[DFT-LDA] tetragonal NiW8 [#139] (remark: doubtful: it includes the strain energy of another functional's geometry): formation energy = 0.15 eV/atom
[PBEsol+SOC] trigonal Lu2CN2O2 [#164]: mean electron effective mass = 0.62 m_e
[r²SCAN+rVV10] C2H7N3O2 [P-1]: formation energy = -0.25 eV/atom
[GGA-PBEsol] rhombohedral AgMnS2 [#160], cell parameters taken from AgMnSe2: mean distance to the nearest neighbour = 2.500 Å, mean distance from the S site to its first shell of neighbours = 2.588 Å